Simulation summary

Q: What does DFT-r2SCAN give for Ni3Ru2Ir4 (C2/m)?
A: The plasma frequency is 4.69 eV, the root-mean-square Fermi velocity is 3.22 ×10⁵ m/s, the ρλ is 7.95 ×10⁻¹⁶ Ω m², the plasma frequency along the direction where it is lowest is 3.54 eV, the maximum Drude plasma frequency is 5.26 eV and the resistivity × MFP along the best axis is 6.77 ×10⁻¹⁶ Ω m².

Task: estimate the DFT-r2SCAN result for Sc6Ni5Ag (Cmmm).
Answer: plasma frequency 5.60 eV, root-mean-square Fermi velocity 5.41 ×10⁵ m/s, ρλ 8.74 ×10⁻¹⁶ Ω m², plasma frequency along the direction where it is lowest 5.54 eV, maximum Drude plasma frequency 5.67 eV and resistivity × MFP along the best axis 8.56 ×10⁻¹⁶ Ω m²

Task: estimate the DFT-r2SCAN result for LaN2 (C2/c).
Answer: plasma frequency 4.85 eV, root-mean-square Fermi velocity 5.11 ×10⁵ m/s, ρλ 11.2 ×10⁻¹⁶ Ω m², plasma frequency along the direction where it is lowest 2.86 eV, maximum Drude plasma frequency 5.75 eV and resistivity × MFP along the best axis 8.09 ×10⁻¹⁶ Ω m²

Q: What does DFT-r2SCAN give for Y5SiSe4 (I4/m)?
A: The plasma frequency is 4.49 eV, the root-mean-square Fermi velocity is 7.04 ×10⁵ m/s, the ρλ is 17.8 ×10⁻¹⁶ Ω m², the plasma frequency along the direction where it is lowest is 4.23 eV, the maximum Drude plasma frequency is 4.97 eV and the resistivity × MFP along the best axis is 15.2 ×10⁻¹⁶ Ω m².